| formula | space group | case | functional | strain-induced change in total energy [meV/atom] | average in-plane stress (σ$_{xx}$ + σ$_{yy}$)/2 (tensile > 0) [GPa] |
|---|---|---|---|---|---|
| Al$_{2}$InN$_{3}$ | Cmc2$_{1}$ | -1.5% biaxial strain parallel to (001) | DFT-PBE | 6.503 | -5.838 |
| CoZnSiO$_{4}$ | Imma | -2% biaxial strain parallel to (100) | PET-OMat-S (machine-learned potential) | 9.003 | -7.130 |
| cristobalite-type boron orthophosphate | I$\bar{4}$ | -1.6% biaxial strain parallel to (001) | MACE-MPA-0+D3(BJ) (machine-learned potential) | 1.235 | -1.221 |
| ordered LiTa$_{0.5}$Nb$_{0.5}$O$_{3}$ | R$\bar{3}$ | ε$_{biax}$ = -4.5% in the (0001) plane, all other strains zero | MACE-MPA-0 (machine-learned potential) | 49.74 | -17.79 |